Simulation summary

Q: What does HSE give for Ga2Ni3Mg4O10 [P-1]?
A: The ΔHf is -2.14 eV/atom.

Task: estimate the r²SCAN result for InSbO4 [I41md].
Answer: ρ_calc 6.78 g/cm3, formation energy with respect to competing phases 39 meV per atom and cohesive energy 4.40 eV/atom
Measurements on InSbO4 (tetragonal, P42/mnm) find a density of 6.89 g/cm³ (calculated from lattice parameters).

Task: estimate the r2SCAN+rVV10 result for Li3SbTe4 [I-42m].
Answer: theoretical energy gap 0.97 eV

Q: What does r2SCAN+U give for V4AlMg4LiO10 [P2_1/m]?
A: The bulk modulus B is 172 GPa.